Computed values

When the P-4m2 phase of GaAlAs2 in which silicon substitutes for 6.25% of the arsenic atoms (1.4×10²¹ dopants per cm³) (ordered alloy phase, periodic dopants in the neutral charge state, undoped r2SCAN lattice vectors, spin-orbit effects omitted) is calculated with HSE06 on r2SCAN geometries (remark: not checked against measurements), the number of free holes per dopant atom is 1 and the calculated energy gap of the pure host crystal is 1.824 eV.
When the second intermediate in the aqueous cleavage of the Si-N bond of Si(NHSiH3)(NH2)2-NHSiH3 (a cluster model of silicon nitride) by HF with H3PO4 (3 further explicit waters, etchant at 1 mol/L, its parts already together, associative path; at this point: adduct) is calculated with B3LYP-D4/C-PCM, the length of the Si–N bond to the leaving group is 1.811 Å.
When the etch step (*Si)2(*SiH)Si• + Cl2(g) → (*Si)2(*SiH)SiCl + Cl(g) (the dangling bond taking Cl from Cl2) on H-terminated Si(100)-(2×1) (one H per dimer atom) (periodic slab with a lateral area of 1.18 nm²) is calculated with r2SCAN+rVV10 (remark: without the halogen atom's spin-orbit coupling), the ZPE correction to the transition-state energy relative to the separated reactants is 0.00 eV and the zero-point energy correction to the adsorption energy prior to reaction is 0.01 eV.
When an O atom (bonded to 1 Ga and 3 Zn; 3.44 Å from the defect) at an O vacancy (charge +2; the missing O was bonded to 2 Ga and 1 Zn; nearest metals Ga at 1.8 Å, Zn at 1.9 Å, Ga at 2.7 Å, In at 3.1 Å and Zn at 3.1 Å) in a-InGaZnO (In:Ga:Zn = 1:3:6) is calculated with DFT (r2SCAN) (remark: not checked against measurements; a learned potential made the glass; without the cell's charged background, about 0.2 eV higher per unit of positive charge; with the core hole its sign may differ), the initial-state oxygen 1s core-electron binding energy minus its mean value in the film without defects is -0.45 eV and the initial-state O 1s core-level binding energy shift relative to the same atom in the defect-free structure is -0.39 eV.
We ran CCSD(T) with measured sublimation enthalpies and rev-vdW-DF2's formation energy of the solid on the reaction Ti(CH3)2Cp2(g) + 2 SiH3CH3(g) → TiSi2(s) + 2 CpH(g) + 4 CH4(g) and found that its 298 K reaction enthalpy is -1.83 eV.
When Ca:Hf0.75Zr0.25O2 in the non-polar Pbcn phase, with Ca on 3.12% of cation sites and compensating V_O on 1.56% of O sites (cell and ions relaxed to zero stress, single Hf23Zr8CaO63 SQS cell) is calculated with r2SCAN+rVV10, the effective coordination number of O is 2.9 and the mean bond length around O is 2.085 Å.
We ran harmonic transition-state theory on rev-vdW-DF2 on the reaction MoH2Cp2* + O* → MoH2(Cp)* + cyclo[CH(O)CHCHCHCH]* on Mo(110) precovered with 6.8 O per nm² (simulation cell of 1.75 nm² in the surface plane) (remark: this method missed its lab check on clean surfaces' barriers; an adsorbate's ring lies on the surface, and has nearly left its metal; the barrier may be far too high, as the path may not begin at the reactant's lowest pose; the barrier may be too low, as DFT didn't follow the whole path; DFT didn't follow the whole path; may be too fast, as any rise to the separated fragments isn't counted) and found that its log10 of the forward rate constant in site⁻¹ s⁻¹ at 200 °C and unit coverages is -5.8, its log10 of the forward rate constant in site⁻¹ s⁻¹ at 300 °C and unit coverages is -2.6 and its log10 of the forward rate constant in site⁻¹ s⁻¹ at 400 °C and unit coverages is -0.3.
We ran r2SCAN on HSE06 geometries on an iridium-for-titanium substitution in rutile (TiO2) (charge 0, spin 1/2, about C2h symmetry, nucleus: O with 3 Ti at 1.94 to 1.98 Å, 4.57 Å from the atom with the most spin, mean of 4 alike) and found that its eQV_zz/h at the ¹⁷O nucleus is 1.32 MHz and its Voronoi atomic spin population ρ is 0.003 electrons.